DFT results

Task: estimate the r²SCAN result for the Y–vacancy complex (Y_Sn–V_Sn) in α-tin monoxide in P4/nmm, No. 129 (charge -1, atom: Sn with 3 O at 2.11 to 2.18 Å, 2.2 Å from the defect).
Answer: ground-state q_Bader(Sn) 1.24 e and Δq_Bader(Sn) relative to the pristine bulk -0.08 e

Q: What does r²SCAN give for a substitutional Sn impurity at the Ti site in hexagonal titanium diboride (TiB₂) in P6/mmm, No. 191?
A: The Sn Bader charge is 1.41 e, the μ(Sn) is 0 μB, the relaxation volume is 6.0 Å3, the d_min(Sn-B) is 2.45 Å and the d_min(Sn-Ti) is 3.02 Å.